Computed values

According to DFT-HSE06, an O vacancy with added H near the interface of amorphous Al2O3 on amorphous InGa3Zn2O8 (5.2 Å into the amorphous Al2O3 from interface 1) (remark: one site in one model; a metastable level; the passivant doesn't stay bonded at the defect; this method missed its lab check) has a Fermi level above the amorphous InGa3Zn2O8 VBM at which charge states +2 and +1 have equal formation energy of 1.13 eV.
At the HISS level, an O vacancy near the interface of amorphous HfO2 on amorphous InGa3Zn2O8 (0.7 Å into the amorphous InGa3Zn2O8 from interface 1, at a site bonded to 1 Ga + 1 Hf + 1 Zn) (remark: one site in one model; the glass itself may hold the carrier; a nearby site is lower; a lower state of another sort isn't counted; not converged with the cell's size; a lower structure may be missing; the same calculation in HSE06 missed its lab check) shows a Fermi level above the amorphous InGa3Zn2O8 VBM at which charge states +2 and 0 have equal formation energy of 3.67 eV.